Formula & Case & Method & Remark & Δφ$_{Bn}$ on switching P from pointing toward the electrode to pointing away from it [eV] \\
\hline
short-circuited TiN(111)/ZrO$_2$(001)/TiN(111) capacitor with a polar Pca2_1 film and Ti-terminated electrodes & 8 cation planes thick, rock-salt TiN strained to fit the film, abrupt single-domain model, polarization counted from cubic fluorite, with 1/2 O removed and 1/2 N added for each outermost cation at its top interface, at the top electrode & spin-polarized r2SCAN+rVV10 on geometries relaxed without spin & the same calculation in r2SCAN+rVV10 missed its lab check; a band edge is near the Fermi level in r2SCAN+rVV10, so carriers may spill into the film; electrons in the film probably pin an interface's barrier; includes any change in the interface's bonding & 0.76 \\